{"compound": "RhBa24N7F24", "space_group": "Cm", "method": "r2SCANh", "computed energy band gap [eV]": 2.0}